Crystal	Symmetry	Case	Method	Result
Ge3C	P2/m	+1.2% biaxial strain in the (001) plane	DFT (PBE)	V/N 18.6 Å³/atom
TaPtSe<sub>4</sub>	C2/c	-0.75% strain applied along the [010] axis	PBE+D3(BJ)	total energy per atom referenced to zero strain 0.467 meV per atom; applied uniaxial stress (σ > 0 for tension) -0.825 GPa
Ga4TeSe3	P-3m1	-	PET-MAD-S 1.6+D3(BJ) (machine-learned potential)	V/N 25.8 Å³/atom
Ga<sub>2</sub>AlPAs<sub>2</sub>	P3m1	+1.2% strain applied along the [0001] axis	DFT (PBE)	softest optical mode frequency at q = 0 (negative if unstable) 61.08 cm^-1